Simulation summary

At the DFT-r2SCAN level, CdZn7O8 [P3m1] (-2% biaxial strain in the (11-20) plane) shows a theoretical band gap Eg of 0.53 eV.
According to DFT-r2SCAN, Bi6In2N [Fm-3m] has an average volume per atom of 27.3 Å³/atom.